Computed values

According to LDA, Mg2Ag5Al in P4/mmm has a shear modulus of 29 GPa and a Young's modulus of 80 GPa. According to r2SCAN+rVV10, Rh<sub>3</sub>TiZn<sub>2</sub> in Cmmm has a shear modulus of 90 GPa and a Young's modulus of 236 GPa. According to r2SCAN+rVV10, the (010) surface of Ba2NbN3 in C2/c has a VBM depth below vacuum of 2.27 eV. According to r2SCAN+rVV10, Ag<sub>2</sub>AlInSe<sub>4</sub> in I-4 has a density ρ of 5.39 g cm⁻³, an E<sub>hull</sub> (compound itself excluded from the hull) of 1 meV atom⁻¹ and a cohesive energy of the solid of 3.54 eV per atom. According to r2SCAN, Bi<sub>15</sub>Gd<sub>16</sub>O<sub>48</sub>Sb in R3 (remark: the magnetic order is undecided) has a net magnetic moment μ of 0.00 μ_B/atom. At the HSE06 level, Ca<sub>4</sub>N<sub>4</sub>Zr in P-1 shows a computed energy band gap of 2.17 eV. According to r2SCAN with the RPA's correction, BaGa<sub>2</sub>Pd<sub>3</sub> in P6/mmm has a mean energy of a vacancy set including the random-phase approximation correction of 1.25 eV. At the HSE06 level, Cu2SnSe2S in Cc shows a computed smallest direct band-gap energy E<sub>g</sub>,dir of 0.35 eV and a computed band gap including spin-orbit coupling of 0.34 eV.